With PBEsol on HSE06 geometries, we obtain for Cr on Sn's site in rutile SnO2 (space group P42/mnm) (charge +1, spin 1/2, about D2h symmetry) (remark: the ground state is unsure) a net spin on all the Cr atoms of 1.11 electrons, a net spin on all the O atoms of -0.16 electrons and a net spin on all the Sn atoms of 0.05 electrons.
With DD-PBE0 on HSE06 geometries, we obtain for the point defect Cr_La in hexagonal La2O3 (space group P-3m1) (net charge -1, spin quantum number 2, approx. C1 local symmetry) a net spin on all the Cr atoms of 3.72 electrons, a net spin on all the La atoms of 0.05 electrons and a net spin on all the O atoms of 0.23 electrons.
Calculations on the Cr_i-Zn_Si complex in Si (defect charge 0, total spin 2, approximate point group Cs) with r2SCAN on HSE06 geometries yield a net spin on all the Cr atoms of 3.49 electrons, a net spin on all the Si atoms of 0.54 electrons and a net spin on all the Zn atoms of -0.03 electrons.